Q: What does PBEsol ΔSCF on r²SCAN+rVV10 geometries give for a surface W atom (bonded to H and 10 W, and to C of the adsorbate; level with the adsorbate-free surface's top heavy atom; one of 2 alike) beside reacted ZnEt2 (split into C2H5Zn (on W) and C2H5 (on W)) on bare W(110) slab (θ = 0.88 nm⁻²) (remark: its lab check passed, but had no case like this; other products may be lower)?
A: The BE(W 4f7/2) relative to the Fermi edge with single-line experimental calibration is 31.24 eV and the E$_B$(W 4f7/2) − E$_B$(substrate W 4f7/2) is -0.15 eV.